an adatom of Zr on free-standing monolayer ZrNCl (β) was studied in r²SCAN+rVV10 (remark: a further charge may be stable), where its ground-state charge for electron chemical potential at midgap equals 2 e.

Within rev-vdW-DF2, Nb on Mo's site beside O on Se's site in free-standing monolayer 2H-MoSe<sub>2</sub> is found to have a ground-state charge for electron chemical potential at midgap of -1 e.